[HISS] rhombohedral Lu2PbI2 in #166, -2.25% biaxial strain in (0001), no Poisson relaxation: computed Eg^dir = 1.090 eV
[hybrid DFT (HSE06)] hexagonal Ti3Co2Ir3 in #189: formation energy from the elements = -0.47 eV/atom
[DFT (PBEsol)] trigonal Ag2ScAlO4 in #164, superlattice with a 1 + 1 repeat (remark: doubtful: two programs disagree under PBEsol): phonon thermal conductivity along the c-axis at 300 K = 22.00 W/(m K)
[BLYP] hexagonal BaLa in #187: mean atomic volume = 47.7 Å³ per atom
[DFT (PBEsol)] tetragonal Cu2GaAlTe4 in #121: min. optical phonon freq. at Γ (imag. as negative) = 54.33 cm^-1, average lattice thermal conductivity at 300 K = 12.93 W/(m K), in-plane (⊥ c) lattice thermal conductivity at 300 K = 13.54 W/(m K), phonon thermal conductivity along the c-axis at 300 K = 11.72 W/(m K), orientation-averaged phonon thermal conductivity at 300 K for isotopically pure material = 13.30 W/(m K)
[DFT (PBEsol)] trigonal ZrNbTiN3 in #164: mean atomic volume = 10.5 Å³ per atom
[DFT (PBEsol)] triclinic Hg4Zn4Se5S3 in #1: formation energy from the elements = -0.46 eV/atom
[DFT (PBEsol)] orthorhombic BeSiP2 in #33: bulk modulus B0 = 98 GPa
[DFT (PBEsol)] triclinic Li2Tl2STeSe2 in #1: vL (polycrystal) = 2.845 km s⁻¹, vt (polycrystal) = 1.449 km s⁻¹, elastic Debye temperature θD = 160.7 K
[MS2] cubic Ti6PdAu in #200: average DOS within approximately ±0.2 eV of the Fermi level = 1.158 states/eV per atom
[PET-MAD-S 1.6 (machine-learned potential)] orthorhombic K2CaCdBiSb in #24: mean atomic volume = 35.6 Å³ per atom
[revTPSS] tetragonal Ta4NiCo in #97, +1.5% strain along [001], no Poisson relaxation: average DOS within approximately ±0.2 eV of the Fermi level = 0.960 states/eV per atom